Calculated properties

reaction of AlHCl2 with H2 to form AlH2Cl and HCl in the gas phase; ωB97X-D3(BJ); d(Al–H) of the new bond in the first product: 1.57 Å; Mayer bond order of the new Al-H bond in the first product: 0.95; Hirshfeld partial charge on the Al atom of the first product: 0.52 e; r_H–Cl (new bond in product 2): 1.28 Å; Mayer bond order of the second product's new hydrogen–chlorine bond: 0.99